DFT results

A free-standing 2D crystal of WMoS$_{3}$Se (ε$_{yy}$ = +2%, other strain components zero, y in-plane and ⊥ shortest lattice vector) was studied in DFT-PBEsol, where its effective mass of electrons equals 0.39 m₀.